Computed values

orthorhombic CaSnO3, substitutional iron impurity at the tin site, 1-in-8 replacement
functional: r²SCAN+rVV10
total spin moment m_s of the cell: 4 μ_B
max. atomic spin moment m_s: 3.316 μ_B

tetragonal Ti3NbRu4 in P4/mmm
functional: r²SCAN+rVV10
calculated bandgap energy: 0.00 eV